AlAs, V$_\text{Al}$ defect, ground-state configuration in each charge state by DD-r²SCAN (remark: the spin is unsure; not checked against measurements) → (0/-1) CTL above the VBM 0.85 eV, rate of change with pressure of E$_T$ − E$_V$ for the (0/-1) level -11 meV/GPa, d[E$_C$ − ε(0/-1)]/dP -7 meV/GPa
monoclinic ZrO$_2$, Si$_\text{O}$ defect, at the 4e position, surrounded by 3 zirconium and 1 oxygen atoms averaging 2.21 Å away by HSE (remark: an unsure finite-size correction; the host's gap may be too narrow) → (+6/+4) CTL above the VBM 2.99 eV, (+6/+4) CTL below the CBM 2.28 eV
diamond cubic Si [Fd-3m], interstitial Ta, net spin 3 μB at charge +2 and 2 μB at charge +1 by HSE (remark: the spin is unsure) → (+2/+1) CTL above the VBM 0.27 eV, (+2/+1) CTL below the CBM 0.87 eV [measured: Si (Fd-3m): defect level above the valence band = 0.19 eV (for Ta, double donor, probably interstitial), defect level above the valence band = 0.19 eV (single crystal, for Ta, double donor, interstitial Ta, DLTS)]
2H-WSe2 [P63/mmc], Ru on W's site by HSE (remark: less sure for a partly filled d or f shell; a lower state may be missing) → (0/-1) CTL above the VBM 1.31 eV, (0/-1) CTL below the CBM 0.20 eV